Calculated properties

[r2SCAN+SOC] SrScSb [P4/nmm, tetragonal], (1 0 0)-oriented surface, 6.8 Å thick: work function = 3.3 eV
[vdW-DF-cx] MgZr3Rh4 [R-3m], (11-20) surface, 11.4 Å film: work function = 3.7 eV
[rev-vdW-DF2] NbMoS4, Al atom occupying a Mo lattice site (AlMo) in a sheet, +4% in-plane biaxial strain, 16.7% Al doping: work function = 6.2 eV
[PBEsol] PtGe2 [Pnnm], (110) surface, 8.5 Å film: work function = 4.2 eV
[r2SCAN+D3(BJ)-ATM] LaPdGe2Si [I4mm, tetragonal], (1 0 0)-oriented surface, 6.7 Å thick: work function = 3.9 eV
[OFR2] Ge3Te4, (001) slab, thickness of about 12 Å, with substitution of the outermost Te by S: work function = 5.1 eV
[HSE03] hexagonal C40 TiSi2, (0001)-oriented surface, 6.5 Å thick: work function = 3.8 eV; vs experiment: TiSi2 (Fddd): work function = 4 eV (approximate mid-value of reported values)
[optB88-vdW] Pt2CuZn [R-3m, rhombohedral], (11-20)-oriented surface, 5.5 Å thick: work function = 5.0 eV
[PBEsol] CoAuSn6 [R-3, rhombohedral], (11-20)-oriented surface, 12.6 Å thick: work function = 4.2 eV
[rev-vdW-DF2] BaAu5 [P6/mmm, hexagonal], (10-10)-oriented surface, 4.0 Å thick: work function = 5.0 eV
[HSE06] MnAl [Pm-3m, cubic], (1 1 0)-oriented surface, 6.2 Å thick: work function = 4.5 eV
[AM05] MgMnPd6 [I4mm, tetragonal], (1 0 0)-oriented surface, 5.8 Å thick: work function = 4.5 eV
[r2SCAN] Zr2WVC4 [R3m], (11-20) surface, 6.3 Å film: work function = 3.6 eV
[MVS] Pd8Ag, (100) slab, ~8 Å slab cut parallel to the {110} planes of the cubic parent structure: work function = 4.5 eV
[r2SCAN+SOC] Ta2Rh3 [Fdd2], (010) surface, 9.8 Å film: work function = 4.5 eV
[N12] Y6AlTe2 [P-62m, hexagonal], (10-10)-oriented surface, 21.3 Å thick: work function = 2.9 eV
[PBEsol] V8Ru [I4/mmm, tetragonal], (1 0 1)-oriented surface, 8.4 Å thick: work function = 3.9 eV
[MS1] PtCu2, (001) slab, thickness of about 11 Å, with substitution of the outermost Cu by Ni (remark: doubtful): work function = 5.2 eV
[PBEsol] CrPd3Cu3 [P63/m], (0001) surface, 6.6 Å film (remark: not the ground state): work function = 5.0 eV
[PBEsol] Y3NiGa3Sn2 [P-62m, hexagonal], (10-10)-oriented surface, 12.4 Å thick: work function = 3.5 eV
[PBEsol] Heusler TiCo2Sn, (1 1 0)-oriented surface, 8.5 Å thick: work function = 4.3 eV
[r2SCAN] AlB2-type ZrB2, (10-11)-oriented surface, 6.5 Å thick: work function = 4.0 eV; vs experiment: ZrB2 (P6/mmm): work function = 3.7 eV (probably effective work function, thermionic emission)
[LDA] Sb6S4Te5, neutral vacancy on the Sb sublattice (VSb) (site 5 of 6) in a sheet, 30-site supercell (remark: doubtful): work function = 5.3 eV
[r2SCAN] PtNi2Si3 [R3m], (11-20) surface, 5.6 Å film (remark: doubtful: the cells may differ in a second way, such as a distortion that only some of them made, so their differences needn't come from the stated change): work function = 4.9 eV
[PBEsol] ZrNiGe [Pnma], (010) surface, 5.8 Å film: work function = 4.3 eV
[r2SCAN] WPtNi [I4mm, tetragonal], (1 1 0)-oriented surface, 9.6 Å thick: work function = 4.9 eV
[LDA] GaAlBi2 [I-42d, tetragonal], (1 1 0)-oriented surface, 6.7 Å thick: work function = 4.4 eV
[PBEsol+SOC] La2O3-type U2N3, (0001)-oriented surface, 11.3 Å thick: work function = 4.0 eV
[vdW-DF3-opt2] Ru2NiCu [P4/mmm, tetragonal], (1 1 0)-oriented surface, 3.6 Å thick: work function = 5.1 eV
[PBEsol] VCu2 [P6/mmm, hexagonal], (10-10)-oriented surface, 17.9 Å thick: work function = 5.2 eV
[optPBE-vdW] Hf5C4N [Immm], (010) surface, 9.2 Å film: work function = 3.6 eV
[r2SCAN] Ca8RhAg2 [C2/m], (100) surface, 8.7 Å film: work function = 2.8 eV